DFT results

According to r2SCAN, hexagonal Pt₆CaNa₂CsB₂ (P6/mmm) has a net spin moment of 0.00 μ_B/atom.